At the GGA-PBE level, a (10-10)-oriented film of aluminum nitride (~14 Å thick, outermost Al replaced by In) shows an average nearest-neighbor distance of 1.906 Å, a thickness d from the bottommost to the topmost atom of 12.11 Å and a shortest interatomic distance between a substituted site and the remainder of the film of 2.089 Å.
At the r2SCAN meta-GGA level, the (001) YbSi surface (Cmcm) (9.6 Å thick film) shows an average nearest-neighbor distance of 2.721 Å, a slab thickness between the outermost nuclei of 8.192 Å and a minimum atomic pair distance r_min of 2.358 Å.
According to r2SCAN+D3(BJ), a nanosheet of ordered WSe1.5S0.5 (Cm) (2L) has an average nearest-neighbor distance of 2.466 Å, a thickness d from the bottommost to the topmost atom of 9.937 Å and an average layer-to-layer distance of 6.519 Å.
According to GGA-PBEsol, the (0001) surface of Rh2O3 (R-3c) (4.6 Å film) has an average nearest-neighbor distance of 1.922 Å, a slab thickness between the outermost nuclei of 3.313 Å and a minimum atomic pair distance r_min of 1.898 Å.
At the GGA-PBEsol level, the (11-20) GeSiCSn surface (P3m1) (5.6 Å thick film) shows an average nearest-neighbor distance of 2.049 Å, a slab thickness between the outermost nuclei of 4.682 Å and a minimum atomic pair distance r_min of 1.773 Å.
At the r2SCAN+rVV10 level, a nanosheet of graphite (carbon) (P63/mmc) (2L) shows an average nearest-neighbor distance of 1.418 Å, a thickness d from the bottommost to the topmost atom of 3.357 Å and an average layer-to-layer distance of 3.356 Å.
At the GGA-PBEsol level, the (100) mercuric sulfate surface (Pmn21) (9.8 Å thick film) shows an average nearest-neighbor distance of 1.613 Å, a slab thickness between the outermost nuclei of 8.872 Å and a minimum atomic pair distance r_min of 1.475 Å.
At the GGA-PBE level, the (10-11) rhombohedral bismuth surface (R-3m) (11.3 Å thick film) shows an average nearest-neighbor distance of 3.121 Å, a slab thickness between the outermost nuclei of 9.445 Å and a minimum atomic pair distance r_min of 3.117 Å.
At the GGA-PBE level, the (010) YVSi2 surface (Pmc21) (16.1 Å thick film) shows an average nearest-neighbor distance of 2.535 Å, a slab thickness between the outermost nuclei of 15.02 Å and a minimum atomic pair distance r_min of 2.376 Å.
According to PBE+D3(BJ), a nanosheet of ordered NbS1.5Te0.5 (Pmn21) (1L) has an average nearest-neighbor distance of 2.513 Å, a thickness d from the bottommost to the topmost atom of 3.626 Å, an a-axis lattice constant of 3.307 Å and a cell parameter along the b axis of 5.916 Å.
At the GGA-PBEsol level, the (10-10) surface of WN (P63mc) (7.5 Å film) shows an average nearest-neighbor distance of 1.972 Å, a slab thickness between the outermost nuclei of 5.926 Å and a minimum atomic pair distance r_min of 1.917 Å.
At the GGA-PBEsol level, the (11-20) CdZnSeTe surface (R3m) (8.6 Å thick film) shows an average nearest-neighbor distance of 2.500 Å, a slab thickness between the outermost nuclei of 6.880 Å and a minimum atomic pair distance r_min of 2.378 Å.
According to GGA-PBE, the (100) surface of Ga4AlAs5 (I-4) (13.6 Å film) has an average nearest-neighbor distance of 2.511 Å, a slab thickness between the outermost nuclei of 13.52 Å and a minimum atomic pair distance r_min of 2.460 Å.
At the PBE+D3(BJ) level, a nanosheet of HfSeTe (P3m1) (1L) shows an average nearest-neighbor distance of 2.738 Å, a thickness d from the bottommost to the topmost atom of 3.362 Å and an a-axis lattice constant of 3.818 Å.
According to GGA-PBE, the (001) scheelite-type strontium molybdate surface (12.2 Å thick film) has an average nearest-neighbor distance of 1.915 Å, a slab thickness between the outermost nuclei of 11.01 Å and a minimum atomic pair distance r_min of 1.763 Å.
At the GGA-PBEsol level, the (110) ScAgCdAl surface (F-43m) (9.4 Å thick film) shows an average nearest-neighbor distance of 2.834 Å, a slab thickness between the outermost nuclei of 7.690 Å and a minimum atomic pair distance r_min of 2.808 Å.
At the GGA-PBE level, the (110) chalcopyrite silver aluminium selenide surface (I-42d) (6.4 Å thick film) shows an average nearest-neighbor distance of 2.424 Å, a slab thickness between the outermost nuclei of 5.080 Å and a minimum atomic pair distance r_min of 2.318 Å.
According to GGA-PBE, the (11-20) surface of CdZnTe2 (P3m1) (6.7 Å film) has an average nearest-neighbor distance of 2.673 Å, a slab thickness between the outermost nuclei of 5.005 Å and a minimum atomic pair distance r_min of 2.600 Å.
According to GGA-PBE, the (110) Fe2CoCu surface (Pmmm) (4.2 Å thick film) has an average nearest-neighbor distance of 2.392 Å, a slab thickness between the outermost nuclei of 2.651 Å and a minimum atomic pair distance r_min of 2.345 Å.
According to GGA-PBEsol, the (110) Ti4AgCu surface (P4/mmm) (8.2 Å thick film) has an average nearest-neighbor distance of 2.650 Å, a slab thickness between the outermost nuclei of 6.030 Å and a minimum atomic pair distance r_min of 2.539 Å.
At the GGA-PBEsol level, the (110) Fe2RhCo surface (P4/mmm) (8.2 Å thick film) shows an average nearest-neighbor distance of 2.429 Å, a slab thickness between the outermost nuclei of 6.167 Å and a minimum atomic pair distance r_min of 2.339 Å.
According to GGA-PBEsol, the (100) yttrium nickel borocarbide surface (I4/mmm) (5.3 Å thick film) has an average nearest-neighbor distance of 1.820 Å, a slab thickness between the outermost nuclei of 3.708 Å and a minimum atomic pair distance r_min of 1.451 Å.
According to GGA-PBE, the (100) YTeF surface (P4/nmm) (8.1 Å thick film) has an average nearest-neighbor distance of 2.554 Å, a slab thickness between the outermost nuclei of 7.806 Å and a minimum atomic pair distance r_min of 2.210 Å.
At the DFT-LDA level, the (110) surface of NbRu2Al (Fm-3m) (4.3 Å film) shows an average nearest-neighbor distance of 2.505 Å, a slab thickness between the outermost nuclei of 2.292 Å and a minimum atomic pair distance r_min of 2.469 Å.
According to GGA-PBEsol, the (010) HfWO4 surface (Cmmm) (6.9 Å thick film) has an average nearest-neighbor distance of 1.973 Å, a slab thickness between the outermost nuclei of 6.341 Å and a minimum atomic pair distance r_min of 1.906 Å.
At the GGA-PBEsol level, the (11-20) ordered CdSe0.5Te0.5 surface (P3m1) (8.9 Å thick film) shows an average nearest-neighbor distance of 2.642 Å, a slab thickness between the outermost nuclei of 7.461 Å and a minimum atomic pair distance r_min of 2.571 Å.
According to GGA-PBEsol, a (100)-oriented film of vanadium dioxide (~11 Å thick, outermost O replaced by S) has an average nearest-neighbor distance of 1.897 Å, a thickness d from the bottommost to the topmost atom of 12.11 Å and a shortest interatomic distance between a substituted site and the remainder of the film of 2.246 Å.
At the GGA-PBEsol level, the (010) Ta4VC5 surface (Immm) (8.8 Å thick film) shows an average nearest-neighbor distance of 2.098 Å, a slab thickness between the outermost nuclei of 6.748 Å and a minimum atomic pair distance r_min of 1.963 Å.
At the PBE+D3(BJ) level, a nanosheet of niobium diselenide (P63/mmc) (1L) shows an average nearest-neighbor distance of 2.599 Å, a thickness d from the bottommost to the topmost atom of 3.366 Å and an a-axis lattice constant of 3.430 Å.
According to GGA-PBE, the (100) InGa2P2As surface (Imm2) (6.1 Å thick film) has an average nearest-neighbor distance of 2.421 Å, a slab thickness between the outermost nuclei of 4.761 Å and a minimum atomic pair distance r_min of 2.351 Å.
At the GGA-PBE level, the (001) cubic scandium nitride surface (4.5 Å thick film) shows an average nearest-neighbor distance of 2.132 Å, a slab thickness between the outermost nuclei of 2.135 Å and a minimum atomic pair distance r_min of 2.132 Å.
At the PBE+D3(BJ) level, a nanosheet of TiAsCl (P3m1) (2L) shows an average nearest-neighbor distance of 2.506 Å, a thickness d from the bottommost to the topmost atom of 9.030 Å and an average layer-to-layer distance of 5.960 Å.